DFT results

Task: estimate the r2SCAN ΔSCF result for an O atom (neighbours Zn at 1.88 Å (which has 3 O), Zn at 1.93 Å (4 O), In at 2.01 Å (4 O); 3.39 Å from the defect) at an O vacancy (charge +2; the missing O was bonded to 2 In and 1 Zn; nearest metals Zn at 2.8 Å, In at 2.9 Å, Zn at 3.2 Å, In at 3.3 Å and Ga at 3.6 Å) in amorphous InGaZnO4 of low density (5.53 g/cm³) (remark: not checked against measurements; a learned potential made the glass; without the cell's charged background, about 0.2 eV higher per unit of positive charge).
Answer: ΔBE(O 1s) relative to the O mean in the defect-free film -0.07 eV

Task: estimate the transition-state theory on HSE06-D3(BJ)//r2SCAN+rVV10 result for the reaction O-H* + Ru(acac)3 → O-Ru(acac)2* + Hacac (Ru(acac)3 = tris(acetylacetonato)ruthenium) at a full inhibitor layer of bis(dimethylamino)dimethylsilane (bound by SiMe2(NMe2)2 + H* → SiC4H12N* + C2H7N; 2.1 per nm²) on amorphous SiO2 with 4.1×10¹⁴ OH/cm² (1.45 nm² cell, gas at 10 Pa) (remark: not checked against measurements; crowded by its periodic images; one patch of a glass that a learned potential made; the slab has a lower form; with estimated vibrations).
Answer: Arrhenius Ea of the reaction from the adsorbed state at 250 °C 3.34 eV and log k (base 10, k in s⁻¹) for the surface reaction from the adsorbed state at 250 °C -21.6